Ba2TiRuO6 (P4/mmm), -0.5% biaxial strain in the (001) plane; DFT-PBEsol; lattice parameter along the a axis: 3.943 angstrom; unit-cell edge length c: 8.016 angstrom; volumetric mass density: 6.922 g/cm3; mean NN distance: 2.136 angstrom; shortest bond length from Ti to its first coordination sphere: 1.972 angstrom; longest center-to-vertex distance in the Ti coordination polyhedron: 1.977 angstrom
CdHgSSe (R3m); DFT-PBEsol; lattice parameter along the a axis: 4.234 angstrom; unit-cell edge length c: 20.70 angstrom; volumetric mass density: 6.574 g/cm3; mean NN distance: 2.555 angstrom
galena (PbS); DFT-PBEsol; lattice parameter along the a axis: 5.904 angstrom; volumetric mass density: 7.723 g/cm3; mean NN distance: 2.952 angstrom; shortest bond length from Pb to its first coordination sphere: 2.952 angstrom; longest center-to-vertex distance in the Pb coordination polyhedron: 2.952 angstrom; vs measured: a = 5.94 Å (300 K), density 7.6 g/cm³ (cubic, 298 K)
PbZnSe2 (P3m1), at 2 GPa; DFT-r2SCAN; lattice parameter along the a axis: 4.014 angstrom; unit-cell edge length c: 8.139 angstrom; volumetric mass density: 6.296 g/cm3; mean NN distance: 2.545 angstrom